Computed values

When CoNiPtSi6 [Imm2, #44] is calculated with PBE (remark: doubtful: it includes the strain energy of another functional's geometry), the energy of mixing from CoNi2Si6 and CoPt2Si6 in the Immm structure is 11.45 meV/atom.